Calculated properties

compound; symmetry; case; method; remark; density of states within about 0.2 eV of the Fermi energy [states/eV per atom]
AsSb₃; #8; +1% (100) biaxial strain; rVV10; doubtful; 0.063
PdNiP; #189; -; TPSS; -; 0.622
ordered W₀.₇₅Mo₀.₂₅N; #156; -; GGA-PBE; -; 0.660
B1 YSb; -; constrained to the YBi lattice; GGA-PBEsol; -; 0.144